Within HSE06 ΔSCF on r2SCAN+rVV10 geometries, an N atom (in C8H25N4Zr; bonded to 2 C and Zr, and to Ga of the surface) of reacted Zr(NMe2)4 (turned into C8H25N4Zr (with H from the slab, on Ga and O)) on a-InGaZnO4 functionalized with OH at 6.9 groups/nm² (surface concentration Γ = 0.86 nm⁻²) (remark: not checked against measurements; one small patch, and a learned potential made the glass; the surface is metastable, as it has a lower form; other products may be lower) is found to have a core-level N 1s binding-energy shift (relative to N bonded to 2 C and Zr in gaseous Zr(NMe2)4) of 0.56 eV.
Within HSE06 ΔSCF on r2SCAN+rVV10 geometries, an N atom (bonded to 2 C and Si) of intact adsorbed SiH3(NiPr2) on a-HfO2 functionalized with OH at 6.7 groups/nm² (surface concentration Γ = 0.84 nm⁻²) (remark: not checked against measurements; one small patch, and a learned potential made the glass) is found to have a core-level N 1s binding-energy shift (relative to N bonded to 2 C and Si in gaseous SiH3(NiPr2)) of -0.63 eV.